DFT results

HISS run on C substituting for Ga near the interface of Al2O3 with the cation-terminated In0.5Ga0.5As(001) surface, In0.5Ga0.5As side, 2.9 Å from interface 1, i.e. the upper (001) face of In0.5Ga0.5As with cation termination meeting Al2O3 (remark: one site in one model; shallow levels aren't counted; includes a wider rearrangement of the stack) finished: thermodynamically stable charge state for all Fermi levels in the In0.5Ga0.5As gap = 1 e
r²SCAN on HSE06 geometries run on baddeleyite-type HfO2, Sc_Hf–W_Hf complex, charge +2, spin 1/2, about C1 symmetry, nucleus: W with 7 O at 1.85 to 2.25 Å, part of the defect, 3.66 Å from the atom with the most spin finished: N↑ − N↓ in the atom's Voronoi cell = -0.004 electrons
HSE06 run on rutile TiO2, Y_Ti center, charge 0, spin 1/2, about C1 symmetry, nucleus: O with 3 Ti at 1.94 to 2.00 Å, 2.76 Å from the atom with the most spin finished: isotropic part of the ¹⁷O hyperfine tensor = -5.10 MHz, ¹⁷O dipolar hyperfine coupling T (A∥ = a_iso + 2T) = -3.79 MHz, N↑ − N↓ in the atom's Voronoi cell = 0.020 electrons, s-orbital spin population in the atom's PAW sphere = 0.001 electrons, site-projected net spin of p character (PAW sphere) = 0.018 electrons
r²SCAN run on amorphous In-Ga oxide (In:Ga = 3:1), O atom (bonded to 3 In and 1 Ga; to 4 In without the defect; 3.63 Å from the defect) at interstitial H (charge -1; as a hydroxyl; nearest metals Ga at 2.4 Å, In at 2.4 Å, In at 2.5 Å, In at 2.7 Å and In at 3.5 Å) (remark: such values missed their lab check; a learned potential made the glass; metals trap two of the electrons, and in HSE06 such forms are almost never as stable as charge +1; includes a lasting rearrangement of the glass) finished: electric quadrupole coupling constant C_Q of the O-17 nucleus = 1.29 MHz, electric-field-gradient (EFG) asymmetry η = 0.33
r²SCAN run on a-GaZnO (Ga:Zn = 5:1), Ga atom (bonded to 4 O; 3.52 Å from the defect) at an O vacancy (charge 0; the missing O was bonded to 3 Ga; nearest metals Ga at 1.5 Å, Ga at 1.5 Å, Ga at 2.4 Å, Ga at 2.9 Å and Ga at 3.3 Å) (remark: not checked against measurements; a learned potential made the glass; with the core hole its sign may differ) finished: Ga 1s binding energy shift without final-state effects, relative to the Ga average in the defect-free film = -0.19 eV, initial-state ΔBE(Ga 1s) vs. the same atom without the defect = -0.23 eV
r²SCAN+rVV10 run on bare GaN (10-10) substrate, surface Ga atom (bonded to 3 N, and to O of the adsorbate; level with the adsorbate-free surface's top heavy atom) beside intact adsorbed O3, θ = 1.01 nm⁻² (remark: at best metastable, as a reacted form is lower) finished: minimum bond distance r_min(Ga–N) = 1.91 Å, length of the longest gallium–nitrogen bond = 1.98 Å, substrate–adsorbate bond distance d(Ga–O) = 1.85 Å
r²SCAN+rVV10//rev-vdW-DF2 run on reaction Ti(CH3CH(CH3)O)4* → Ti(CH3CH(CH3)O)3(CH3C(CH3)O)* + H* on Si-terminated C54-TiSi2(111) precovered with 7.7 Cl per nm², in-plane cell area 1.82 nm² (remark: the same calculation in rev-vdW-DF2 missed its lab check on clean surfaces' barriers; the surface itself rearranges; the layer rearranges into a higher form than its reference, and a lower one may exist; may include a further rebuilding of the surface; any barrier to entering the layer is left out) finished: apparent activation barrier, referenced to the gas-phase reactant = 0.64 eV
HSE06 on r²SCAN geometries run on 1L MoS2 with 1.4 Cl_S substitutions per nm², recoil ejection of MoCl from the surface, MoCl kicked as a unit along the outward surface normal, shared ligands included, bound by 5 Mo-S and 2 Cl-Mo bonds, Mo 1.77 Å below the topmost atom, 1.40 nm² supercell, T = 0 K (remark: not checked against measurements) finished: unrelaxed removal energy of neutral MoCl (all atoms fixed) = 10.62 eV
HSE06 run on Ga on Hf's site near the interface of amorphous HfO2 on amorphous InGa3Zn2O8, 5.8 Å into the amorphous HfO2 from interface 2, at a site bonded to 7 O (remark: one site in one model; includes a wider rearrangement of the stack; involves a charge at which the stack's own anions bond to each other; this method missed its lab check) finished: thermodynamic transition level ε(+1/-1) relative to the valence band maximum of amorphous InGa3Zn2O8 = 1.12 eV, trap depth below the conduction band of amorphous InGa3Zn2O8, +1/-1 transition = 1.74 eV, thermodynamic transition level ε(+1/-1) relative to the valence band maximum of amorphous HfO2 = 1.01 eV, trap depth below the conduction band of amorphous HfO2, +1/-1 transition = 4.54 eV
BEEF-vdW on rev-vdW-DF2 geometries run on bare Al(111), ordered monolayer of the thiol C11H22S (R-SH → RS* + ½ H2, R = undec-10-enyl) (remark: this kind of calculation missed its lab check) finished: surface coverage that minimizes the energy per molecule (out of 3.63, 4.15 and 4.84) = 3.63 molecules/nm²
B3LYP-D4/C-PCM run on the aqueous cleavage of the Ge-O bond of GeF3-OSi(OH)3 (a cluster model of a silicate of Ge) by HCl, 3 further explicit waters, etchant at 1 mol/L, its parts already together, associative path (remark: this method missed its lab check) finished: ΔG(lower → upper point) at T = 25 °C using the barrier-determining pair from ωB97M-V = 23.1 kJ/mol
r²SCAN run on V_N carrying 2 extra H atoms near the Si3N4 interface with the polar faces of GaN, 5.1 Å inside the a-Si3N4 layer, measured from interface 1 with the Ga-face (0001) of GaN (remark: one site in one model; the glass itself may hold the carrier; the passivant doesn't stay bonded at the defect; includes a wider rearrangement of the stack; the same calculation in HSE06 missed its lab check) finished: +3/+2 CTL relative to the GaN VBM = 0.77 eV, +2/+1 CTL relative to the GaN VBM = 1.42 eV
r²SCAN+rVV10 run on 4H-SiC(0001) with each top Si singly capped by H, 9.2 H per nm² of which are replaced by Br, removal of one surface atom as SiBr4(g), surface area of 0.98 nm² per cell (remark: not checked against measurements; a rebuilt layer, which a real surface needn't reach; an upper bound; on the hexagonally stacked one of this polytype's two terraces) finished: removal energy of the most easily removed site found, with surface species providing any ligands = 4.60 eV
HSE06 ΔSCF on r²SCAN+rVV10 geometries run on Si(100)-(2×1), with one H on each dimer atom, V atom (in C6H14O3V; bonded to 3 O, and to Si of the surface) of the adsorbed product of the step Si-H* + VO(OiPr)3 → Si-VO(OiPr)2* + iPrOH, coverage 0.85 per nm² (remark: its lab check passed, but had no case like this; its calibration, in a metal, may not carry over; the product may have lower forms; less sure, as electrons probably drifted into a level that the hole pulls down; less sure for a transition metal in a compound) finished: BE(V 2p3/2) relative to E_vac of the surface prior to adsorption (single-line experimental calibration) = 520.11 eV
PBE0-D4//rev-vdW-DF2 run on solid Ba(thd)2(thf)4, molecular crystal, space group C2/c, 2 formula units per primitive cell (remark: the same calculation in rev-vdW-DF2 missed its lab check on differences between like compounds) finished: static sublimation energy without vibrational contributions = 158.7 kJ/mol, approximate solid-to-gas enthalpy change at 298 K (static energy change − 2RT) = 153.8 kJ/mol, D4 dispersion correction to the static sublimation energy = 186.7 kJ/mol
r²SCAN run on hydrogen interstitial defect in amorphous In-Si-Zn oxide of metal composition In:Si:Zn = 3:1:2, O–(1 In, 2 Zn) sites, mean value (remark: a learned potential made the glass; not checked against measurements) finished: E − ⟨E⟩ over O sites at q = +1 = -0.60 eV